ScInB₂N₄ (No. 121) | DFT (r2SCAN) | ΔH_f: -0.51 eV/atom
AlInZr₂ (No. 123) | DFT (r2SCAN) | lattice constant a: 3.075 Å | c: 8.704 Å | density: 6.543 g/cm^3 | average nearest-neighbour interatomic distance: 2.992 Å | average distance from Zr to its 12 nearest neighbors: 3.077 Å
Ag₄CoFePd₆ (No. 139) | r2SCAN+rVV10 (remark: not the ground state) | electronic density of states near the Fermi level (within about 0.4 eV): 0.488 states/eV per atom | spin polarisation of the electronic states near the Fermi level: -38.59 % | maximum local spin moment: 3.470 μB
MoTeS4 (P2/m), +3% biaxial strain in the (100) plane | rVV10 (remark: doubtful: it relaxed to a cell whose proportions differ from the given one's by over 8%) | wavenumber of the lowest-lying optical phonon at the Brillouin zone centre (negative if imaginary): 74.72 cm-1
KRb₄H₅ (No. 166) | hybrid DFT (HSE06) | computed band gap: 3.98 eV
AuGa (P21/m) | DFT-PBEsol | ⟨d_NN⟩ (Ga site, 6-fold coordination): 2.681 Å
SiGe (No. 8), at a pressure of 3 GPa | LAK | computed band gap: 0.97 eV [observed: Si0.5Ge0.5 (alloy, amorphous): optical gap = 1.43 eV (film, hydrogenated a-Si,Ge:H, about 50 at.% Ge, magnetron sputtered, Tauc plot)]
Zr₅Te (No. 65), at a pressure of 8 GPa | optB88-vdW | volume per atom: 20.9 Å3/atom
HfTiCu (I4mm), -3% uniaxial strain along [100] | PET-OMat-S (machine-learned potential) | volume per atom: 16.9 Å3/atom
Mg₃HgSe₃Te (No. 156) | DFT (r2SCAN) | conduction-band effective mass: 0.14 m_e
rhombohedral CuLaO₃ | WC | electronic density of states near the Fermi level (within about 0.4 eV): 0.273 states/eV per atom
Ag3Cd (Pm-3m), on the lattice of Ag3In | WC (remark: without LO-TO splitting) | maximum zone-center phonon frequency (no LO-TO splitting): 160 cm-1
NbMoVC₃ (No. 44) | DFT-PBEsol (remark: without LO-TO splitting) | maximum zone-center phonon frequency (no LO-TO splitting): 662 cm-1
SnSi7 (Amm2), +1.5% uniaxial strain along [001] | DFT-PBEsol | volume per atom: 21.8 Å3/atom
Al₅PBi₂Sb₂ (No. 160) | HSE12s | computed lowest direct band-gap energy E_dir: 0.399 eV | harmonic average of the effective mass of holes over crystal directions: 0.151 m_e
GaAsO₄ (No. 82) | PET-OMat-S (machine-learned potential) | wavenumber of the lowest-lying optical phonon at the Brillouin zone centre (negative if imaginary): 138.7 cm-1 | mean κ_lat (T = 300 K): 10.53 W/m·K | lattice thermal conductivity perpendicular to the c axis at room temperature: 11.50 W/m·K | phonon thermal conductivity along the c-axis at room temperature: 8.597 W/m·K | isotropic average of the lattice thermal conductivity tensor at room temperature in the absence of isotopic disorder: 10.57 W/m·K